{"formula": "V4CrMn3 intermetallic", "sg": "P4/mmm", "xc": "DFT (PBEsol)", "near-Fermi-level density of states (DOS, window half-width ≈ 0.2 eV) [states/eV per atom]": 0.628, "modulus of rigidity (Hill average) [GPa]": 109.3, "VRH Young's modulus [GPa]": 287.4, "stiffness matrix element C11 [GPa]": 490.9, "stiffness matrix element C12 [GPa]": 146.2, "stiffness matrix element C13 [GPa]": 138.4}
{"formula": "Ta6CrRu intermetallic", "sg": "I4/mmm", "xc": "MS-PBEl", "near-Fermi-level density of states (DOS, window half-width ≈ 0.2 eV) [states/eV per atom]": 0.627}
{"formula": "yttrium rhodium antimonide (YRhSb)", "sg": "F-43m", "case": "(110) surface, film 4.6 angstroms in thickness", "xc": "r2SCAN meta-GGA", "near-Fermi-level density of states (DOS, window half-width ≈ 0.2 eV) [states/eV per atom]": 0.700}
{"formula": "TaPt2 intermetallic", "sg": "I4/mmm", "case": "(110) surface, film 11.9 angstroms in thickness", "xc": "rev-vdW-DF2", "near-Fermi-level density of states (DOS, window half-width ≈ 0.2 eV) [states/eV per atom]": 0.498}
{"formula": "iron zirconium silicide (Fe2Zr3Si4)", "case": "(010)-oriented slab, thickness t ≈ 8 Å (ordered-cell indices), Co substitution at the outermost Fe sites", "xc": "HISS", "near-Fermi-level density of states (DOS, window half-width ≈ 0.2 eV) [states/eV per atom]": 0.281, "spin polarization near EF [%]": -7.60, "maximum local spin moment [μ_B]": 2.404}
{"formula": "SrInP", "case": "(100) film, about 7 Å thick (on the ordered crystal's own axes), with Ca for the outermost Sr", "xc": "HSE06 hybrid DFT", "remark": "doubtful", "near-Fermi-level density of states (DOS, window half-width ≈ 0.2 eV) [states/eV per atom]": 0.266}
{"formula": "Ru2ZnAl3 intermetallic", "sg": "P4/mmm", "xc": "TM", "near-Fermi-level density of states (DOS, window half-width ≈ 0.2 eV) [states/eV per atom]": 0.278}
{"formula": "Pt2Ag3 intermetallic", "sg": "I4/mmm", "case": "(101) surface, film 8.3 angstroms in thickness", "xc": "HSE06 hybrid DFT", "near-Fermi-level density of states (DOS, window half-width ≈ 0.2 eV) [states/eV per atom]": 0.281}